DFT results

| Formula | Space group | System | Method | Remark | Result |
|---|---|---|---|---|---|
| ruthenium | P6$_3$/mmc | step running along [-12-10] that results from misorientation towards (0001) on the (10-11) surface, unreconstructed, terrace ending in a close pair of planes, one layer high, from the vicinal (30-34) surface with terraces 15.6 Å wide, second lowest-energy edge termination in PBEsol, whose least coordinated atom is Ru with 7 neighbours | RPBE on rescaled PBEsol geometries | the same calculation in r2SCAN+rVV10 missed its lab check; depends on the convention for the terraces' area, here their perpendicular projection | step formation energy E$_{step}$ per unit cell along the step 391 meV; ledge energy per unit length 143.5 meV/Å |
| titanium nitride | Fm-3m | triangular-microfaceted close-packed step (B step) between N-terminated (111) terraces, unreconstructed, one layer high, from the vicinal (553) surface with terraces 11.2 Å wide, lowest-energy edge termination in PBEsol at midway chemical potentials, whose least coordinated atom is N with 3 neighbours, with 0.67 fewer N atoms per period than the crystal and its terraces would have | LDA on rescaled PBEsol geometries | the same calculation in r2SCAN+rVV10 missed its lab check; the unreconstructed terrace may be unstable against steps | step energy per repeat unit at the midpoint of the pure-element chemical potential limits -723 meV; step formation energy β per unit length (chemical potentials halfway between the elemental limits) -244.5 meV/Å; step energy per repeat unit under Ti-rich conditions (Δμ_Ti = 0 relative to elemental Ti) -2175 meV; step energy per repeat unit under N-rich conditions (Δμ_N = 0 relative to elemental N) 729 meV |